Simulation summary

compound, system, theory, remark, K(film)–Ni(electrode) contacts per unit interface area [per nm²], shortest K(film)–Ni(electrode) distance [Å], average K(film)–Ni(electrode) bond length [Å], K(film)–La(electrode) contacts per unit interface area [per nm²], shortest K(film)–La(electrode) distance [Å], average K(film)–La(electrode) bond length [Å]
short-circuited LaNiO3/KNbO3/LaNiO3 (001) capacitor with a tetragonal P4mm film and NiO2-terminated electrodes, "17 cation planes thick, ending in KO, cubic perovskite LaNiO3 strained to fit the film, abrupt single-domain model, at the interface that the polarization points toward", r2SCAN+rVV10, not checked against measurements, 25.4, 3.31, 3.31, 6.3, 3.56, 3.56